r2SCAN gives boron on the nitrogen site in Hf5Zr2N2 (space group C2/m) (1/8 substitution) a density of states within about 0.4 eV of the Fermi level of 0.824 states/eV per atom. r2SCAN gives platinum on the iridium site in LaHf2Ir2 (space group I4/mmm) (dopant: Pt, 25%) a density of states within about 0.4 eV of the Fermi level of 0.740 states/eV per atom. HLE17 predicts that Cr3Si (space group Pm-3n) has a density of states within about 0.4 eV of the Fermi level of 0.772 states/eV per atom. HSEsol gives Cu11Ga3 (space group Pm) a density of states within about 0.4 eV of the Fermi level of 0.232 states/eV per atom. PBEsol predicts that a neutral Ni vacancy in Sc5Ni2Bi (space group I4/mcm) (32-atom cell) has a density of states within about 0.4 eV of the Fermi level of 1.159 states/eV per atom. HSE06 gives germanium on the aluminum site (5-fold site) in BaZnAl3 (space group I4mm) (1/15 substitution) a density of states within about 0.4 eV of the Fermi level of 0.258 states/eV per atom. r2SCAN gives BaCu4P2 (space group C2/m) a density of states within about 0.4 eV of the Fermi level of 0.341 states/eV per atom. HSE12s gives a neutral palladium monovacancy in Sr3Pd6Bi2Sb (space group P-3m1) (calculated in a cell of 36 atoms) a density of states within about 0.4 eV of the Fermi level of 0.270 states/eV per atom. LDA gives a neutral Al-on-Ag antisite (site 3 of 4) in Ag4Al7 (space group P1) (33-atom cell) a density of states within about 0.4 eV of the Fermi level of 0.312 states/eV per atom. OFR2 gives a neutral iridium monovacancy (8-fold site) in Ir6CoGa5 (space group Immm) (calculated in a cell of 24 atoms) a density of states within about 0.4 eV of the Fermi level of 0.387 states/eV per atom, a spin polarisation near the Fermi level of -12.26 %, a net spin moment of the cell of 4.405 μB and a largest spin moment on one atom of 1.821 μB. vdW-DF2 predicts that LaIrGe (space group P213) has a density of states within about 0.4 eV of the Fermi level of 0.414 states/eV per atom. WC predicts that Ti4InN2S (space group Amm2) has a density of states within about 0.4 eV of the Fermi level of 0.503 states/eV per atom.